Task: estimate the HSE06+D3 result for orthorhombic AgHS (space group Aem2) ((100) biaxial strain, ε = -1.5%).
Answer: lowest optical phonon at the zone centre (negative if imaginary) 51.43 cm⁻¹

Q: What does PET-OMat-S (machine-learned potential) give for trigonal Mg2STe (space group P3m1) (-2% strain applied along the [0001] axis)?
A: The lowest optical phonon at the zone centre (negative if imaginary) is 29.80 cm⁻¹.

Q: What does GGA-PBEsol give for CdIn4P4Se (space group R3m) (+1.2% shear strain between [1-100] and [11-20])?
A: The lowest optical phonon at the zone centre (negative if imaginary) is 31.46 cm⁻¹.

Task: estimate the PET-OMat-S (machine-learned potential) result for InGa5PBi5 (space group Pmm2) (remark: metallic, and in good metals electrons carry most of the heat; the lattice part leaves out scattering by electrons, so may be too high).
Answer: lowest optical phonon at the zone centre (negative if imaginary) 24.16 cm⁻¹, mean lattice thermal conductivity at 300 K 1.921 W/(m K) and mean lattice thermal conductivity at 300 K with a single isotope of each element 1.925 W/(m K)

Task: estimate the MACE-MPA-0 (machine-learned potential) result for trigonal SnIr2MnSc2 (space group P-3m1).
Answer: lowest optical phonon at the zone centre (negative if imaginary) 78.20 cm⁻¹

Task: estimate the GGA-PBEsol result for cubic BiNa2K (space group Fm-3m).
Answer: lowest optical phonon at the zone centre (negative if imaginary) 81.39 cm⁻¹

Q: What does GGA-PBEsol give for Al3PAsSb (space group Cm)?
A: The lowest optical phonon at the zone centre (negative if imaginary) is 73.05 cm⁻¹.

Task: estimate the GGA-PBEsol result for InGaTe (space group P3m1) (-2% uniaxial strain along [0001]).
Answer: lowest optical phonon at the zone centre (negative if imaginary) 74.96 cm⁻¹

Task: estimate the GGA-PBEsol result for rhombohedral W6Ta (space group R-3m).
Answer: lowest optical phonon at the zone centre (negative if imaginary) 139.2 cm⁻¹, resistivity from phonons at 300 K (in the basal plane) 4.576 μΩ cm, resistivity from phonons at 300 K (along c) 4.388 μΩ cm, electron-phonon coupling constant λ 0.193 and electrons' mean free path at 300 K 23.72 nm

Q: What does PET-OMat-S (machine-learned potential) give for half-Heusler PdTiGe ((110) biaxial strain, ε = -0.75%)?
A: The lowest optical phonon at the zone centre (negative if imaginary) is 202.6 cm⁻¹.

Task: estimate the GGA-PBEsol result for cubic VAlO4 (space group F-43m).
Answer: lowest optical phonon at the zone centre (negative if imaginary) 25.94 cm⁻¹, mean electronic relative permittivity 2.567, long-wavelength refractive index (mean over directions) 1.602 and birefringence (extraordinary less ordinary index) 0.000

Q: What does PET-OMat-S (machine-learned potential) give for cubic NiMn2Cr (space group Fm-3m)?
A: The lowest optical phonon at the zone centre (negative if imaginary) is 201.8 cm⁻¹.

Q: What does Stillinger-Weber (force field) give for rhombohedral ZnHg3STe3 (space group R3m) ((11-20) biaxial strain, ε = -1.2%)?
A: The lowest optical phonon at the zone centre (negative if imaginary) is 49.26 cm⁻¹.

Task: estimate the r²SCAN result for monoclinic Rb4HClBr2 (space group P2/m) (-1% strain applied along the [001] axis).
Answer: lowest optical phonon at the zone centre (negative if imaginary) 34.70 cm⁻¹

Q: What does HSE give for Cd2SnO4 (space group Pbam)?
A: The lowest optical phonon at the zone centre (negative if imaginary) is 76.83 cm⁻¹.

Q: What does EAM (force field) give for tetragonal Al2CuMo (space group P4/mmm) (remark: doubtful: it relaxed to a cell whose proportions differ from the given one's by over 8%)?
A: The lowest optical phonon at the zone centre (negative if imaginary) is 122.6 cm⁻¹.